Calculated properties

Q: What does HSE06 hybrid DFT give for an oxygen vacancy defect neighboring an oxygen vacancy defect in α-alumina [R-3c] (N↑ − N↓ equivalent to 0 μB at q = 0 and 1 μB at q = -1)?
A: The ΔQ (0/-1) is 2.44 amu^½ Å and the maximum ionic displacement between the 0 and -1 charge states is 0.28 Å.

Task: estimate the HSE06 + transition-state theory with a kT/h prefactor result for a Si dangling bond (backed by three Si, a centre of the Pb family) near the interface of SiO2/Si(110) (0.9 Å into the Si from interface 1, total charge 0, reaction: Si• + H2S → Si-SH + H) (remark: one path at one site in one model; the bonds that change differ from those named; the released atom ends up bonded, not free; the products have a lower arrangement; not checked against measurements).
Answer: log10 kr (s⁻¹, ZPE-corrected, T = 125 °C) 7.2 and log10 kr (s⁻¹, ZPE-corrected, T = 400 °C) 9.8